DFT results

| Compound | Case | Functional | Remark | Average tail tilt angle from the surface normal [°] |
|---|---|---|---|---|
| bare RuAl(110) | ordered monolayer of the phosphonic acid C6H6F9O3P (R-PO(OH)2 → RPO3H* + ½ H2, R = 1H,1H,2H,2H-perfluorohexyl), 2.28 molecules per nm², 2 per cell | rev-vdW-DF2 | this kind of calculation missed its lab check; r2SCAN+rVV10's magnetism here may be an artefact; such tilts were far too large | 65 |
| (111) face of bare silver | ordered monolayer of the sulfonic acid C8H18O3S (R-SO3H → RSO3* + ½ H2, R = octyl), molecular coverage 3.97 nm⁻², 2 per periodic cell | rev-vdW-DF2 | this kind of calculation missed its lab check; such tilts were far too large | 45 |
| (110) face of bare niobium | ordered monolayer of the thiol C4H10S (R-SH → RS* + ½ H2, R = butyl), molecular coverage 5.21 nm⁻², 2 per periodic cell | rev-vdW-DF2 | this kind of calculation missed its lab check; such tilts were far too large | 34.5 |
| (110) face of bare molybdenum | ordered monolayer of the phosphonic acid C11H26NO3P (R-PO(OH)2 → RPO3H* + ½ H2, R = 11-aminoundecyl), molecular coverage 4.09 nm⁻², 2 per periodic cell | rev-vdW-DF2 | this kind of calculation missed its lab check; such tilts were far too large | 43 |